DFT (r2SCAN) gives BaInAlF6 [P3m1] a compression modulus of 49 GPa.